DFT results

oxygen vacancy occupied by two hydrogen atoms in low-density amorphous InGaZnO4 (4.75 g/cm³) by HISS (remark: a learned potential made the glass; not checked against measurements) => standard deviation over sites of the lowest single-hop barrier (charge 0, H moves among the metals) 0.37 eV